Formula  Space group  Case  Method  Remark  Result
Fe3Co2  I4/mmm, No. 139  (0 0 1)-oriented surface, 21.1-Å-thick slab  PBEsol+DMFT  -  largest long-lived d-shell local moment in the paramagnetic state 2.753 μB; largest unscreened (instantaneous) d-shell local moment 2.898 μB
CuMoO4  Cmcm  (110) surface, 4.8 Å film  PBEsol+DMFT  -  largest long-lived d-shell local moment in the paramagnetic state 0.841 μB; largest unscreened (instantaneous) d-shell local moment 0.938 μB
BaNiSe2O8  R-3, No. 148  neutral native O interstitial (O_{i}), supercell of 36 atoms  PBEsol+DMFT  -  largest long-lived d-shell local moment in the paramagnetic state 1.885 μB; largest unscreened (instantaneous) d-shell local moment 1.918 μB
MnRhSi  Pnma, No. 62  Ni dopant on a Rh site (NiRh), 25% Ni doping  PBEsol+DMFT  -  largest long-lived d-shell local moment in the paramagnetic state 3.200 μB; largest unscreened (instantaneous) d-shell local moment 3.419 μB
IrNi7  Fm-3m  In substituting for Ir, 1 in 4  PBEsol+DMFT  -  largest long-lived d-shell local moment in the paramagnetic state 0.498 μB; largest unscreened (instantaneous) d-shell local moment 1.051 μB
Ba2FeSe  P2_1/m, No. 11  -  PBEsol+DMFT  -  largest long-lived d-shell local moment in the paramagnetic state 2.516 μB; largest unscreened (instantaneous) d-shell local moment 2.668 μB
TaFeGe  P-62m, No. 189  Al dopant on a Ge site (AlGe) (next to 6 Fe and 3 Ta), 11.1% Al doping  PBEsol+DMFT  doubtful: the result may owe much to the strain of another method's geometry  largest long-lived d-shell local moment in the paramagnetic state 1.312 μB; largest unscreened (instantaneous) d-shell local moment 2.041 μB
Ba3TiFe2O9  P-3m1, No. 164  neutral interstitial Li (Li_{i}), supercell of 30 atoms  PBEsol+DMFT  -  largest long-lived d-shell local moment in the paramagnetic state 4.034 μB; largest unscreened (instantaneous) d-shell local moment 4.151 μB
TiNi3Si4  Pmc2_1, No. 26  Sb dopant on a Si site (SbSi) (site 3 of 4), 6.25% Sb doping  PBEsol+DMFT  -  largest long-lived d-shell local moment in the paramagnetic state 0.150 μB; largest unscreened (instantaneous) d-shell local moment 1.608 μB
CaCrMnP2  I-4m2  Na substituting for Ca, 1 in 5  PBEsol+DMFT  -  largest long-lived d-shell local moment in the paramagnetic state 1.575 μB; largest unscreened (instantaneous) d-shell local moment 2.383 μB
Ni4S  P-421c  -  PBEsol+DMFT  -  largest long-lived d-shell local moment in the paramagnetic state 0.127 μB; largest unscreened (instantaneous) d-shell local moment 0.989 μB; quasiparticle mass renormalisation 1.619
NiAs-type AlAs  P63/mmc  Ni substituting for Al, 1 in 18  PBEsol+DMFT  -  largest long-lived d-shell local moment in the paramagnetic state 0.165 μB; largest unscreened (instantaneous) d-shell local moment 1.031 μB
TlFeSe2  C2/m, No. 12  (1 0 0)-oriented surface, 10.3-Å-thick slab  PBEsol+DMFT  not the ground state  largest long-lived d-shell local moment in the paramagnetic state 1.160 μB; largest unscreened (instantaneous) d-shell local moment 2.113 μB; quasiparticle mass renormalisation 2.384
ZrRh6Ge4  P-6m2, No. 187  -  PBEsol+DMFT  -  largest long-lived d-shell local moment in the paramagnetic state 0.045 μB; largest unscreened (instantaneous) d-shell local moment 1.191 μB
SrLa3Ti4O12  Pmm2, No. 25  -  PBEsol+DMFT  -  largest long-lived d-shell local moment in the paramagnetic state 0.318 μB; largest unscreened (instantaneous) d-shell local moment 1.317 μB
PdV2S2Se4  C2/m, No. 12  -  PBEsol+DMFT  -  largest long-lived d-shell local moment in the paramagnetic state 0.111 μB; largest unscreened (instantaneous) d-shell local moment 1.784 μB; quasiparticle mass renormalisation 1.137
MnRh2Ga  P4/mmm, No. 123  -  PBEsol+DMFT  -  largest long-lived d-shell local moment in the paramagnetic state 3.881 μB; largest unscreened (instantaneous) d-shell local moment 3.997 μB
ZrTiSeTe3  Pm  -  PBEsol+DMFT  -  largest long-lived d-shell local moment in the paramagnetic state 0.126 μB; largest unscreened (instantaneous) d-shell local moment 1.508 μB
NiPdTl12  I4/mmm, No. 139  -  PBEsol+DMFT  -  largest long-lived d-shell local moment in the paramagnetic state 0.109 μB; largest unscreened (instantaneous) d-shell local moment 0.978 μB; quasiparticle mass renormalisation 1.094
MnNiSe4  C2/m, No. 12  -  PBEsol+DMFT  -  largest long-lived d-shell local moment in the paramagnetic state 2.910 μB; largest unscreened (instantaneous) d-shell local moment 3.198 μB
W6IrCo  Pm-3, No. 200  In dopant on an Ir site (InIr), 1 of 4 replaced  PBEsol+DMFT  -  largest long-lived d-shell local moment in the paramagnetic state 0.418 μB; largest unscreened (instantaneous) d-shell local moment 1.545 μB
TaMn3  P3m1  -  PBEsol+DMFT  not the ground state  largest long-lived d-shell local moment in the paramagnetic state 3.330 μB; largest unscreened (instantaneous) d-shell local moment 3.554 μB
V2Pt3Se5Te5  P1, No. 1  neutral Pt vacancy (Vac_{Pt}) (site 1 of 3), supercell of 30 atoms  PBEsol+DMFT  -  largest long-lived d-shell local moment in the paramagnetic state 1.373 μB; largest unscreened (instantaneous) d-shell local moment 2.137 μB
Hf5TiCuTe2  Amm2  -  PBEsol+DMFT  -  largest long-lived d-shell local moment in the paramagnetic state 0.176 μB; largest unscreened (instantaneous) d-shell local moment 1.668 μB; quasiparticle mass renormalisation 1.069